Simulation summary

Crystal; Space group; Method; Electron density-of-states effective mass on the n side [m_e]; Calculated difference between the lowest direct and fundamental band gaps (E_dir − Eg) [eV]
SrGa4O7; C2/c; HSE06 with spin-orbit coupling; 0.39; 0.00
rhombohedral Ag3O6SbZn2; R-3c; HSE06 with spin-orbit coupling; 0.39; 0.03
monoclinic Mg3N4SnSr; Cm; HSE06 with spin-orbit coupling; 0.24; 0.02
orthorhombic Ga2O4Pb; Ama2; HSE06 with spin-orbit coupling; 1.98; 0.05
SiO2; I-42d; HSE06 with spin-orbit coupling; 0.54; 0.00
corundum-type Ga2O3; -; HSE06 with spin-orbit coupling; 0.28; 0.25
tetragonal CuO2Rb5S; P4/mmm; HSE06 with spin-orbit coupling; 0.70; 0.02